compound, space group, case, functional, remark, result
"rearranged form of bare β-Ga2O3(010), after replacing 10.2 O per nm² by 2 F each", -, "reaction O(surface) + 2 HF(g) → 2 F(surface) + H2O(g), 1.37 nm² cell", rev-vdW-DF2//r²SCAN+rVV10, "not checked against measurements; a rebuilt layer, which a real surface needn't reach", mean energy change of the reaction on going from zero to this coverage -1.36 eV; mean reaction energy between 7.3 nm⁻² and this coverage -0.73 eV
an adlayer of atomic F on Co/Si-terminated CoSi2(110), -, 1.21 nm² cell, optB88-vdW//rev-vdW-DF2, "not checked against measurements; the surface itself rearranges; lies above a mixture of thinner and denser layers in rev-vdW-DF2; may be far too high, as forms that rebuild the surface were set aside", "average formation energy per adsorbed species at 14.0 per square nanometre, relative to F2 in the gas phase -3.70 eV"
aqueous complexation reaction [Ru(H2O)6]³⁺ + C9H6NO⁻ = [Ru(C9H6NO)(H2O)4]²⁺ + 2 H2O, -, "ligand, in any protonation state: 8-hydroxyquinolinate", ωB97M-V/C-PCM//B3LYP-D4 with no outer waters, the same calculation in ωB97M-V/SMD missed its lab check, lg K for complex formation at 25 °C 46.5
decomposition Al(CH3)2BrCl* → Al(CH3)2Cl* + Br* over Al-terminated γ-TiAl(110), -, -, harmonic transition-state theory on rev-vdW-DF2, this method missed its lab check on barriers, "log10 of the forward rate coefficient in s⁻¹ at 200 °C 7.3; log10 of the forward rate coefficient in s⁻¹ at 300 °C 8.3; log10 of the forward rate coefficient in s⁻¹ at 400 °C 8.9; log10 of the reverse rate constant in s⁻¹ at 300 °C, per site at unit coverages 7.8"
Si2H6* → SiH3SiH2* + H* on Mo(110) precovered with 1.7 (CH3)3CN/nm², -, 1.75 nm² cell, r²SCAN+rVV10//rev-vdW-DF2, "the same calculation in rev-vdW-DF2 missed its lab check on clean surfaces' barriers; an adsorbed state may be short-lived; only a state on top of the layer, and a chemisorbed one may have been missed; it may split as it lands; the saddle is mainly another motion than the bond's breaking", activation barrier relative to the adsorbed reactant 0.00 eV
the gas-phase dissociative electron attachment e⁻ + Te(NMe2)(OH) → Te(NMe2) + OH⁻, -, -, B2GP-PLYP-D3(BJ)//ωB97X-D3(BJ), not checked against measurements, thermochemical threshold at 0 K 0.93 eV
wurtzite zinc oxide, P63mc, "(V_Zn–Al_Zn) defect complex, charge 0, spin 1/2, about C1 symmetry, nucleus: Zn with 4 O at 1.93 to 2.01 Å, 2.01 Å from the atom with the most spin", DFT-HSE06, the isotropic part lacks core polarization, smallest-magnitude principal value of the ⁶⁷Zn hyperfine tensor -13.0 MHz; intermediate-magnitude principal value of the ⁶⁷Zn hyperfine tensor -18.9 MHz; ⁶⁷Zn HFC tensor eigenvalue of greatest magnitude -19.8 MHz
Cu, Fm-3m, "free-standing 0.83 nm thick (111) film, 4 atomic layers, 300 K, current along [10-1]", RPBE on rescaled r²SCAN geometries, not checked against measurements, ballistic electrical conductance per unit width with a rigid -0.2 eV shift of the Fermi level 12.5 G₀/nm; ballistic electrical conductance per unit width with a rigid -0.1 eV shift of the Fermi level 12.6 G₀/nm; ballistic electrical conductance per unit width with a rigid +0.1 eV shift of the Fermi level 12.9 G₀/nm; ballistic electrical conductance per unit width with a rigid +0.2 eV shift of the Fermi level 13.0 G₀/nm